Simulation summary

When β-TiFeH (space group Pmma) is calculated with DFT-r2SCAN, the C11 is 227 GPa, the C12 is 64.9 GPa, the C13 is 86.5 GPa, the C22 is 279 GPa, the C23 is 67.7 GPa and the C33 is 262 GPa.

When Ba2YGaS5 (space group Cmc2_1, no. 36) is calculated with r2SCAN+rVV10, the C44 is 18.4 GPa, the C55 is 39.8 GPa and the C66 is 31.0 GPa.

When strontium peroxide (space group C2/c, no. 15) is calculated with DFT-r2SCAN, the C11 is 155 GPa, the C12 is 47.9 GPa, the C13 is 55.7 GPa, the C22 is 113 GPa, the C23 is 49.7 GPa and the C33 is 140 GPa.

We ran DFT-r2SCAN on MgZn2O3 (space group Cc) and found that its C44 is 37.7 GPa, its C55 is 38.2 GPa, its C66 is 55.2 GPa, its C15 is 23.9 GPa, its C25 is -24.8 GPa and its C35 is -0.8 GPa.

We ran DFT-r2SCAN on HfZrIr2Sb2 (space group Pm, no. 6) and found that its C46 is 0.0 GPa.

We ran r2SCAN+rVV10 on ordered Ba0.5Sr1.5Cu (space group C2/m, no. 12) and found that its C46 is -1.7 GPa.

When Cs2Au2Se3 (space group C2/c) is calculated with r2SCAN+rVV10, the C11 is 29.6 GPa, the C12 is 10.2 GPa, the C13 is 11.3 GPa, the C22 is 26.5 GPa, the C23 is 17.0 GPa and the C33 is 26.6 GPa.

When Y2Ag3ScTe6 (space group C2/m, no. 12) is calculated with r2SCAN+rVV10, the C11 is 53.5 GPa, the C12 is 40.6 GPa, the C13 is 50.5 GPa, the C22 is 89.0 GPa, the C23 is 37.1 GPa and the C33 is 73.9 GPa.

When La5Zn2Te (space group I4/mcm, no. 140) is calculated with DFT-r2SCAN, the C11 is 70.8 GPa, the C12 is 22.0 GPa, the C13 is 26.5 GPa, the C33 is 67.4 GPa, the C44 is 18.2 GPa and the C66 is 13.3 GPa.

When La4YS5 (space group I4/m) is calculated with DFT-r2SCAN, the C16 is 31.3 GPa.

We ran r2SCAN+rVV10 on MgCdSeS (space group P3m1, no. 156) and found that its C11 is 79.1 GPa, its C12 is 47.0 GPa, its C13 is 40.3 GPa, its C33 is 88.3 GPa, its C44 is 14.6 GPa and its C14 is -0.9 GPa.

We ran DFT-r2SCAN on Fe5Al (space group C2/m, no. 12) and found that its C11 is 342 GPa, its C12 is 48.3 GPa, its C13 is 101 GPa, its C22 is 319 GPa, its C23 is 115 GPa and its C33 is 257 GPa.

We ran r2SCAN+U on FeTe6O13 (space group P-1, no. 2) and found that its C11 is 75.5 GPa, its C12 is 33.4 GPa, its C13 is 29.4 GPa, its C22 is 81.9 GPa, its C23 is 23.3 GPa and its C33 is 86.2 GPa.

When BaPd2In (space group R-3m, no. 166) is calculated with DFT-r2SCAN, the C11 is 106 GPa, the C12 is 55.6 GPa, the C13 is 26.5 GPa, the C33 is 69.2 GPa, the C44 is 14.0 GPa and the C14 is -0.2 GPa.

When Ba2GeTe2S2 (space group P2_1/m, no. 11) is calculated with r2SCAN+rVV10, the C44 is 20.3 GPa, the C55 is 21.3 GPa, the C66 is 12.5 GPa, the C15 is -11.2 GPa, the C25 is 0.5 GPa and the C35 is 9.1 GPa.

We ran r2SCAN+rVV10 on zinc phosphorus trisulfide (space group C2/m, no. 12) and found that its C46 is -3.4 GPa.